First-principles data

Li$_{4}$SbVO$_{6}$ (C2); PBE; volume per atom: 9.6 Å3/atom
In$_{4}$PO$_{4}$Cl (C2/m); SevenNet-l3i5 (machine-learned potential); arithmetic mean of the Voigt and Reuss shear moduli: 28.92 GPa; VRH Young's modulus: 75.87 GPa